## cyclo-[C(C(CH2)(CH3))CHCHC(CH3)CHCH] on Ru(10-15)
rev-vdW-DF2 results
shortest adsorbate-to-substrate C–Ru bond distance: 2.12 angstrom
largest C-C bond length inside the adsorbate: 1.51 angstrom